Simulation summary

We ran B3LYP-D4/C-PCM on the first transition state in the aqueous cleavage of the Si-H bond of Si(SiH3)2(OH)-H (a cluster model of silicon) by water (3 further explicit waters, in pure water, associative path; at this point: Si-O forms and 2 H transfers) and found that its Si-H distance (bond to the leaving group) is 1.573 Å, its magnitude of the imaginary frequency is 675 cm-1, its Si-O distance (forming bond) is 1.850 Å and its angle between the forming bond and the bond to the leaving group is 173 degrees.

We ran rev-vdW-DF2 on TiF2* dissociation to TiF* + F* on the (110) face of the γ phase of TiAl, Al-terminated and found that its Ti-F distance in the transition state (breaking bond) is 3.13 Å, its magnitude of the transition state's imaginary frequency (rigid slab) is 146 cm-1, its net Bader charge on the adsorbate in the transition state is -1.08 e and its zero-point correction to the forward barrier is -0.02 eV.

We ran ωB97M-V//PBE0-D3(BJ) on the gas-phase reaction AlH2(Me-amd) → AlH2(CH3) + CH3NCNCH3 (Me-amd: N,N'-dimethylacetamidinate) (remark: not checked against measurements) and found that its reaction enthalpy at 298 K is 272.2 kJ/mol.

We ran HSE06 on Al-site In (In_Al) in α-alumina in R-3c, #167 (charge -1, spin 1/2, about C3 symmetry, nucleus: Al with 6 O at 1.85 to 1.99 Å, 4.84 Å from the atom with the most spin, mean of 3 alike) (remark: this charge is never the stable one) and found that its quadrupole coupling eQVzz/h of ²⁷Al is 2.40 MHz, its field-gradient asymmetry η is 0.46, its net spin on the atom (in its Voronoi cell) is 0.002 electrons and its net s spin on the atom (in its PAW sphere) is 0.001 electrons.